Calculated properties

Q: What does GW (G0W0 from LDA) give for KSr2AsCl2 in P-6m2, no. 187?
A: The calculated band gap is 0.88 eV.

Task: estimate the DFT (LDA) result for Ge2ZrHfO6 in Pmm2, no. 25.
Answer: calculated smallest direct gap 1.909 eV